Relaxed structures from a DFT study of the etch step (*Ge)(*Si)GeF2 + HF(g) → (*Si)GeF3 + *GeH (HF breaking the Ge-Ge back bond; once the site has reacted with 1 F2) on Si0.5Ge0.5(100)-(2×1), with one F on each dimer atom

They can include metastable forms, forms that only their symmetry keeps from distorting, and reference structures, such as a clean host or a free molecule. Many lattices were held, and may come from another functional. Learned potentials proposed many of the starting structures, and made any amorphous part.

A slab (11 F, 28 Ge, 17 H and 28 Si atoms), relaxed in r2SCAN+rVV10 with the first 32 atoms held:
84
Lattice="11.0667 0 0 0 11.0667 0 0 0 25" pbc="T T F"
H 3.598 0.842 6.015
H 9.121 0.841 6.005
H 4.704 1.916 6.021
H 10.257 1.954 6.036
H 0.807 3.582 6.037
H 6.372 3.599 6.016
H 1.93 4.685 6.029
H 7.483 4.721 6.046
H 9.133 6.326 6.044
H 3.584 6.371 6
H 4.724 7.489 6.036
H 10.237 7.505 6.044
H 0.831 9.102 6.049
H 6.342 9.119 6.042
H 1.928 10.234 6.016
H 7.467 10.225 6.018
Ge 2.767 0 6.959
Ge 8.3 0 6.959
Si 0 2.767 6.959
Ge 5.533 2.767 6.959
Ge 2.767 5.533 6.959
Si 8.3 5.533 6.959
Si 0 8.3 6.959
Si 5.533 8.3 6.959
Si 1.383 1.383 8.343
Ge 6.917 1.383 8.343
Si 4.15 4.15 8.343
Ge 9.683 4.15 8.343
Si 1.383 6.917 8.343
Si 6.917 6.917 8.343
Ge 4.15 9.683 8.343
Ge 9.683 9.683 8.343
Si 2.737 2.783 9.691
Si 0.048 5.524 9.702
Ge 5.536 5.534 9.734
Ge 2.754 8.28 9.746
Si 8.266 8.293 9.669
Si 5.533 11.054 9.723
Ge 0.001 0.05 9.764
Ge 8.322 2.751 9.792
Ge 9.642 6.895 11.001
Ge 4.095 1.335 11.073
Si 1.392 4.151 11.103
Si 6.925 4.161 11.093
Si 1.373 9.679 11.068
Ge 6.929 9.675 11.117
Si 9.721 1.415 11.218
Ge 4.171 6.937 11.226
Ge 5.522 2.777 12.422
Si 8.274 5.541 12.407
Ge 11.012 8.337 12.386
Si 0.056 2.804 12.524
Si 2.691 10.979 12.467
Ge 2.737 5.508 12.606
Si 5.609 8.316 12.6
Ge 8.331 11.065 12.594
Si 1.412 1.354 13.817
Si 4.255 9.821 13.837
Ge 9.702 4.243 13.865
Si 6.979 6.86 13.89
Ge 1.246 6.954 13.884
Si 9.725 9.642 13.913
Ge 6.911 1.457 13.953
Ge 4.224 4.142 13.987
H 1.947 8.077 14.665
Si 0.035 0.007 15.149
Si 5.075 0.544 15.12
Ge 3.265 2.206 15.101
Ge 7.815 3.372 15.13
Ge 8.817 7.782 15.133
Si 6.071 5.105 15.165
Si 10.556 6.047 15.169
F 3.791 6.71 15.488
Ge 4.021 8.43 15.764
F 10.16 0.95 16.017
F 0.974 10.242 16.128
F 5.69 8.357 16.251
F 5.333 0.087 16.628
F 2.749 2.52 16.74
F 5.835 5.411 16.706
F 10.94 5.627 16.655
F 8.221 3.01 16.787
F 8.453 8.215 16.78
F 3.122 8.723 17.185

A slab (11 F, 28 Ge, 17 H and 28 Si atoms), relaxed in r2SCAN+rVV10 with the first 32 atoms held:
84
Lattice="11.0667 0 0 0 11.0667 0 0 0 25" pbc="T T F"
H 3.598 0.842 6.015
H 9.121 0.841 6.005
H 4.704 1.916 6.021
H 10.257 1.954 6.036
H 0.807 3.582 6.037
H 6.372 3.599 6.016
H 1.93 4.685 6.029
H 7.483 4.721 6.046
H 9.133 6.326 6.044
H 3.584 6.371 6
H 4.724 7.489 6.036
H 10.237 7.505 6.044
H 0.831 9.102 6.049
H 6.342 9.119 6.042
H 1.928 10.234 6.016
H 7.467 10.225 6.018
Ge 2.767 0 6.959
Ge 8.3 0 6.959
Si 0 2.767 6.959
Ge 5.533 2.767 6.959
Ge 2.767 5.533 6.959
Si 8.3 5.533 6.959
Si 0 8.3 6.959
Si 5.533 8.3 6.959
Si 1.383 1.383 8.343
Ge 6.917 1.383 8.343
Si 4.15 4.15 8.343
Ge 9.683 4.15 8.343
Si 1.383 6.917 8.343
Si 6.917 6.917 8.343
Ge 4.15 9.683 8.343
Ge 9.683 9.683 8.343
Si 2.731 2.797 9.671
Si 0.047 5.529 9.702
Ge 5.534 5.531 9.739
Ge 2.753 8.278 9.747
Si 8.278 8.289 9.687
Si 5.534 11.054 9.714
Ge 11.062 0.046 9.769
Ge 8.321 2.751 9.79
Ge 4.106 1.376 11.024
Ge 9.686 6.914 11.038
Si 1.371 4.136 11.091
Si 6.934 4.163 11.096
Si 1.395 9.697 11.073
Ge 6.905 9.66 11.118
Si 9.709 1.411 11.222
Ge 4.153 6.921 11.232
Ge 5.527 2.768 12.416
Si 8.287 5.546 12.401
Si 2.727 11.046 12.409
Si 0.038 2.805 12.53
Ge 0.023 8.347 12.452
Ge 2.714 5.466 12.601
Si 5.563 8.318 12.607
Ge 8.305 11.057 12.583
Si 1.418 1.36 13.799
Si 4.16 9.812 13.816
Ge 9.668 4.227 13.881
Si 6.954 6.846 13.856
Si 9.707 9.645 13.901
Ge 6.853 1.402 13.964
Ge 4.203 4.103 13.982
Ge 1.277 6.9 13.981
Si 0.009 0.027 15.113
Ge 3.26 2.173 15.133
Ge 7.766 3.337 15.128
Si 6.039 5.092 15.134
Ge 8.781 7.78 15.096
Ge 2.958 8.219 15.142
Si 5.021 0.454 15.154
Si 10.509 6.028 15.211
F 4.322 7.071 15.258
F 10.164 0.98 16.002
F 0.94 10.234 16.085
F 2.625 5.344 16.433
F 5.362 11.048 16.637
F 5.722 5.378 16.679
F 10.795 5.63 16.722
F 8.276 8.238 16.708
F 2.756 2.448 16.783
F 8.181 2.998 16.791
F 2.771 8.469 16.84
H 3.345 5.605 16.959

A slab (11 F, 28 Ge, 17 H and 28 Si atoms), relaxed in r2SCAN+rVV10 with the first 32 atoms held:
84
Lattice="11.0667 0 0 0 11.0667 0 0 0 25" pbc="T T F"
H 3.598 0.842 6.015
H 9.121 0.841 6.005
H 4.704 1.916 6.021
H 10.257 1.954 6.036
H 0.807 3.582 6.037
H 6.372 3.599 6.016
H 1.93 4.685 6.029
H 7.483 4.721 6.046
H 9.133 6.326 6.044
H 3.584 6.371 6
H 4.724 7.489 6.036
H 10.237 7.505 6.044
H 0.831 9.102 6.049
H 6.342 9.119 6.042
H 1.928 10.234 6.016
H 7.467 10.225 6.018
Ge 2.767 0 6.959
Ge 8.3 0 6.959
Si 0 2.767 6.959
Ge 5.533 2.767 6.959
Ge 2.767 5.533 6.959
Si 8.3 5.533 6.959
Si 0 8.3 6.959
Si 5.533 8.3 6.959
Si 1.383 1.383 8.343
Ge 6.917 1.383 8.343
Si 4.15 4.15 8.343
Ge 9.683 4.15 8.343
Si 1.383 6.917 8.343
Si 6.917 6.917 8.343
Ge 4.15 9.683 8.343
Ge 9.683 9.683 8.343
Si 2.733 2.792 9.671
Si 0.051 5.526 9.7
Ge 5.533 5.532 9.74
Ge 2.752 8.278 9.748
Si 8.275 8.29 9.686
Si 5.535 11.054 9.716
Ge 11.063 0.046 9.77
Ge 8.32 2.751 9.789
Ge 4.108 1.374 11.031
Ge 9.687 6.912 11.027
Si 1.374 4.129 11.088
Si 6.932 4.162 11.095
Si 1.397 9.698 11.076
Ge 6.904 9.661 11.121
Si 9.707 1.411 11.22
Ge 4.15 6.921 11.235
Ge 5.523 2.776 12.424
Si 8.294 5.543 12.391
Ge 0.016 8.346 12.444
Si 2.73 11.042 12.419
Si 0.038 2.803 12.528
Ge 2.717 5.452 12.6
Si 5.56 8.319 12.609
Ge 8.305 11.06 12.585
Si 1.42 1.365 13.8
Si 6.962 6.844 13.836
Si 4.159 9.807 13.839
Ge 9.664 4.219 13.878
Si 9.711 9.65 13.901
Ge 6.848 1.402 13.963
Ge 4.211 4.114 14.006
Ge 1.256 6.878 13.958
Ge 3.258 2.179 15.139
Ge 7.761 3.334 15.13
Si 6.054 5.113 15.148
F 4.322 7.025 15.146
Ge 8.777 7.783 15.083
Ge 2.948 8.169 15.112
Si 0.073 11.04 15.114
Si 5.019 0.46 15.163
Si 10.492 6.027 15.206
F 1.078 10.106 15.951
F 10.31 0.845 16.149
F 2.53 5.397 16.457
F 5.364 0 16.65
F 5.82 5.448 16.688
F 10.769 5.653 16.728
F 8.271 8.239 16.696
F 2.73 2.442 16.783
F 8.211 2.968 16.778
F 2.759 8.219 16.843
H 2.739 6.017 17.119

A slab (11 F, 28 Ge, 17 H and 28 Si atoms), relaxed in r2SCAN+rVV10 with the first 32 atoms held:
84
Lattice="11.0667 0 0 0 11.0667 0 0 0 25" pbc="T T F"
H 3.598 0.842 6.015
H 9.121 0.841 6.005
H 4.704 1.916 6.021
H 10.257 1.954 6.036
H 0.807 3.582 6.037
H 6.372 3.599 6.016
H 1.93 4.685 6.029
H 7.483 4.721 6.046
H 9.133 6.326 6.044
H 3.584 6.371 6
H 4.724 7.489 6.036
H 10.237 7.505 6.044
H 0.831 9.102 6.049
H 6.342 9.119 6.042
H 1.928 10.234 6.016
H 7.467 10.225 6.018
Ge 2.767 0 6.959
Ge 8.3 0 6.959
Si 0 2.767 6.959
Ge 5.533 2.767 6.959
Ge 2.767 5.533 6.959
Si 8.3 5.533 6.959
Si 0 8.3 6.959
Si 5.533 8.3 6.959
Si 1.383 1.383 8.343
Ge 6.917 1.383 8.343
Si 4.15 4.15 8.343
Ge 9.683 4.15 8.343
Si 1.383 6.917 8.343
Si 6.917 6.917 8.343
Ge 4.15 9.683 8.343
Ge 9.683 9.683 8.343
Si 2.732 2.795 9.673
Si 0.047 5.529 9.701
Ge 5.532 5.533 9.74
Ge 2.752 8.279 9.746
Si 8.278 8.288 9.687
Si 5.535 11.053 9.714
Ge 11.064 0.045 9.771
Ge 8.323 2.75 9.786
Ge 4.107 1.372 11.027
Ge 9.69 6.915 11.038
Si 1.371 4.137 11.089
Si 6.94 4.166 11.088
Si 1.396 9.695 11.077
Ge 6.902 9.657 11.118
Si 9.707 1.411 11.22
Ge 4.144 6.921 11.234
Ge 5.536 2.772 12.405
Si 8.29 5.547 12.397
Si 2.736 11.033 12.417
Si 0.037 2.807 12.525
Ge 0.027 8.345 12.459
Ge 2.703 5.469 12.607
Si 5.558 8.316 12.606
Ge 8.302 11.055 12.579
Si 1.408 1.351 13.789
Si 6.949 6.843 13.845
Si 4.149 9.783 13.84
Ge 9.663 4.221 13.88
Si 9.703 9.644 13.898
Ge 6.847 1.398 13.957
Ge 4.218 4.117 13.965
Ge 1.258 6.888 14.001
Si 0.001 0.025 15.114
Ge 3.273 2.172 15.069
Ge 7.756 3.332 15.119
Si 6.046 5.101 15.145
Ge 8.767 7.783 15.089
Si 5.022 0.44 15.154
Si 10.479 6.025 15.223
Ge 2.956 8.179 15.176
F 4.279 6.993 15.271
F 10.163 0.989 15.999
F 0.933 10.243 16.093
F 2.296 5.057 16.209
F 5.36 0.011 16.649
F 2.74 2.621 16.723
H 2.389 4.227 16.655
F 5.822 5.394 16.692
F 10.697 5.641 16.75
F 8.261 8.254 16.696
F 8.178 2.987 16.779
F 2.781 8.503 16.858

A slab (11 F, 28 Ge, 17 H and 28 Si atoms), relaxed in r2SCAN+rVV10 with the first 32 atoms held:
84
Lattice="11.0667 0 0 0 11.0667 0 0 0 25" pbc="T T F"
H 3.598 0.842 6.015
H 9.121 0.841 6.006
H 4.704 1.916 6.021
H 10.257 1.954 6.036
H 0.807 3.582 6.037
H 6.372 3.599 6.017
H 1.93 4.685 6.029
H 7.483 4.721 6.046
H 9.133 6.326 6.044
H 3.584 6.371 6
H 4.724 7.488 6.036
H 10.237 7.505 6.044
H 0.831 9.102 6.049
H 6.342 9.119 6.042
H 1.928 10.234 6.017
H 7.467 10.225 6.018
Ge 2.767 0 6.959
Ge 8.3 0 6.959
Si 0 2.767 6.959
Ge 5.533 2.767 6.959
Ge 2.767 5.533 6.959
Si 8.3 5.533 6.959
Si 0 8.3 6.959
Si 5.533 8.3 6.959
Si 1.383 1.383 8.343
Ge 6.917 1.383 8.343
Si 4.15 4.15 8.343
Ge 9.683 4.15 8.343
Si 1.383 6.917 8.343
Si 6.917 6.917 8.343
Ge 4.15 9.683 8.343
Ge 9.683 9.683 8.343
Si 2.737 2.782 9.692
Si 0.049 5.522 9.703
Ge 5.539 5.532 9.735
Ge 2.756 8.279 9.747
Si 8.267 8.292 9.67
Si 5.532 11.052 9.723
Ge 0.001 0.048 9.764
Ge 8.322 2.751 9.793
Ge 9.638 6.89 11.001
Ge 4.091 1.331 11.074
Si 1.391 4.148 11.106
Si 6.924 4.156 11.096
Si 1.372 9.675 11.069
Ge 6.928 9.672 11.117
Si 9.721 1.414 11.218
Ge 4.173 6.934 11.226
Ge 5.519 2.771 12.424
Si 8.27 5.539 12.41
Ge 11.011 8.329 12.383
Si 0.055 2.8 12.527
Si 2.687 10.975 12.473
Ge 2.738 5.505 12.607
Si 5.609 8.313 12.603
Ge 8.329 11.063 12.592
Si 1.409 1.35 13.825
Si 4.255 9.817 13.841
Ge 9.7 4.242 13.867
Si 6.977 6.857 13.896
Ge 1.249 6.952 13.884
Si 9.724 9.637 13.907
Ge 6.911 1.454 13.955
Ge 4.221 4.138 13.991
H 1.949 8.079 14.658
Si 5.076 0.541 15.125
Ge 3.263 2.203 15.107
Ge 7.813 3.37 15.132
Ge 8.822 7.778 15.132
Si 0.028 0 15.151
Si 6.067 5.101 15.171
Si 10.561 6.044 15.171
F 3.776 6.713 15.511
Ge 4.02 8.432 15.774
F 10.148 0.94 16.018
F 0.961 10.233 16.134
F 5.689 8.351 16.259
F 5.335 0.082 16.632
F 2.747 2.519 16.746
F 5.829 5.402 16.713
F 10.945 5.625 16.658
F 8.22 3.009 16.789
F 8.462 8.223 16.778
F 3.126 8.746 17.194
